First-principles data

Mg5Ni2Ge [I4/mcm] / PBEsol, Reuss's bound at 300 K / Reuss bulk modulus at 300 K by PBEsol: 58.1 GPa